DFT results

C3HClTe3 [P21/c], at 6 GPa
functional: r²SCAN+D3(BJ)
mean electron effective mass: 0.67 m_e